First-principles data

| Compound | Symmetry | Functional | Calculated direct gap Eg,dir [eV] |
|---|---|---|---|
| Cd₃ZnSe₄ | P3m1, trigonal | GLLB-SC | 1.542 |